Calculated properties

* Ta2Si in I4/mcm, free-standing 0.84 nm diameter [110] nanowire, 30 atoms per repeat, as Ta20Si10, 300 K, current along the wire: RPBE on rescaled r²SCAN geometries (remark: not checked against measurements; partly reconstructed from the ideal cut) ballistic quantum conductance at ΔEF = -0.2 eV 1.76 G₀, ballistic quantum conductance at ΔEF = -0.1 eV 1.57 G₀, ballistic quantum conductance at ΔEF = +0.1 eV 2.18 G₀, ballistic quantum conductance at ΔEF = +0.2 eV 2.00 G₀
* monoclinic zirconia, Nb_Zr–O_i center, charge -2, spin 1/2, about C1 symmetry, nucleus: O with 3 Zr at 2.15 to 2.25 Å and 1 Nb at 2.33 Å, 2.33 Å from the atom with the most spin: HSE ¹⁷O A-tensor eigenvalue of smallest magnitude 0.56 MHz, principal component of A(¹⁷O) with the second-largest magnitude 1.27 MHz, ¹⁷O A-tensor eigenvalue of largest magnitude -5.23 MHz, A_iso^core(¹⁷O) 0.63 MHz
* wurtzite GaN containing 8.33 at.% indium relative to total cations, (0001)-oriented film at -1% epitaxial strain, biaxial, one Ga44In4N48 special quasirandom structure, uniform switching through the hexagonal layered (h-BN-type) phase: DFT-LDA (remark: not checked against measurements) ΔEsw (switching barrier) 622.3 meV per formula unit, energy of the switched state referenced to the as-built state, dopants staying on the same sites 0.0 meV per formula unit, c-axis spontaneous polarization, half the polarization change on switching 138.1 μC/cm²
* gas-phase pre-insertion complex of CoCl2 and SiF2 leading to Co(SiClF2)Cl, quartet PES: PBE0-D3(BJ)//ωB97X-D3(BJ) (remark: not checked against measurements) enthalpy relative to the separated reactants at 298 K -61.2 kJ/mol
* dimolybdenum carbide in Pbcn, interstitial vanadium: r²SCAN (remark: not checked against measurements) heat of solution of V from bulk vanadium 3.96 eV
* a single Bi adatom on bare MgO(100): transition-state theory on r²SCAN+rVV10 (remark: this method missed its lab check on barriers; assumes that the spin changes freely along the path; the prefactor is assumed, and may be tenfold off) jump rate per path along the easiest diffusion direction at 25 °C 2.9e+11 s⁻¹
* amorphous gallium zinc oxide with an atomic Ga:Zn ratio of 5:1, O atom (bonded to 3 Ga; 3.15 Å from the defect) at interstitial H (charge +1; as a hydroxyl; nearest metals Ga at 2.3 Å, Ga at 2.4 Å, Ga at 2.7 Å, Ga at 2.9 Å and Ga at 3.0 Å): LAK on r²SCAN geometries (remark: such values missed their lab check; a learned potential made the glass) ¹⁷O NMR quadrupolar coupling parameter C_Q 4.69 MHz
* the gas-phase reaction HfCl(OMe)3 → Hf(OMe)3 + Cl: a collision-limit estimate on ωB97M(2)//PBE0-D3(BJ) (remark: not checked against measurements) upper limit of log10 k∞ (k∞ in s⁻¹) at 200 °C -39.3, upper limit of log10 k∞ (k∞ in s⁻¹) at 300 °C -29.3, upper limit of log10 k∞ (k∞ in s⁻¹) at 400 °C -22.3
* Al3Ir in P63/mmc, freestanding 1.94-nm-thick (10-10)-oriented thin film, atomic layers: 16, termination: Al on both faces: r²SCAN (remark: not checked against measurements; partly reconstructed from the ideal cut) per-atom excess energy E_exc vs. bulk (0 K, extra atoms vs. Al metal) 0.143 eV per atom, E_excess/A_nominal at 0 K (surplus atoms vs. metallic Al) 1.45 J/m2
* reaction MoCp(CO)2(NO)* → MoCp(CO)(NO)* + CO* on Mo(321) precovered with 10.8 H per nm², 1.67 nm² of surface per periodic cell: harmonic transition-state theory on rev-vdW-DF2 (remark: this method missed its lab check on clean surfaces' barriers; may be too fast, as any rise to the separated fragments isn't counted) log10 of the reactive uptake coefficient at 300 °C, excluding site blocking by the layer 0.0
* amorphous indium gallium oxide with an atomic In:Ga ratio of 1:5, O atom (bonded to 3 Ga; 2.07 Å from the defect) at interstitial H (charge +1; as a hydroxyl; nearest metals Ga at 2.3 Å, Ga at 2.5 Å, Ga at 2.5 Å, Ga at 2.7 Å and Ga at 3.2 Å): r²SCAN (remark: not checked against measurements; a learned potential made the glass; without the cell's charged background, about 0.2 eV higher per unit of positive charge; with the core hole its sign may differ) O 1s binding energy shift in the initial-state approximation, relative to the O mean in the pristine film 0.15 eV, O 1s binding energy shift in the initial-state approximation, relative to the same atom without the defect 0.29 eV
* bare 4H-SiC(11-20), etch step CH2F2(g) → CH2 (on 1 Si) + 2 F (each on 1 Si) (CH2F2 breaking its C-F bond), simulation cell with a 1.07 nm² cross-section parallel to the surface: transition-state theory on rev-vdW-DF2//r²SCAN+rVV10 (remark: not checked against measurements; a lower path may exist; a spin crossing wasn't calculated; its electronic state is in doubt) log10 of the rate per empty site in s⁻¹ for gas-phase reactant at 1 Torr crossing the barrier at 25 °C 4.5, log10 of the rate per empty site in s⁻¹ for gas-phase reactant at 1 Torr crossing the barrier at 250 °C 3.6, log10 of the rate per empty site in s⁻¹ for gas-phase reactant at 1 Torr crossing the barrier at 600 °C 3.4, log10(k/s⁻¹) from the adsorbed state at 25 °C 8.0, log10(k/s⁻¹) from the adsorbed state at 250 °C 10.2, log10(k/s⁻¹) from the adsorbed state at 600 °C 11.5